Computed values

Zn2Hg2Se3Te (space group Pm), 4 GPa; Stillinger-Weber (force field); average volume per atom: 25.0 Å³/atom